First-principles data

LDA predicts that the Ca-Ni-Ga compound Ca₂Ni₃Ga (R3̄m) has a volume of 15.1 Å³ per atom. PBEsol gives the magnesium cadmium zinc oxide MgCdZn₂O₄ (Pm) ((010) in-plane biaxial strain of -1%) a volume of 12.8 Å³ per atom.